DFT results

MoPt2-type WPt$_2$
functional: HSE06
computed band gap: 0.00 eV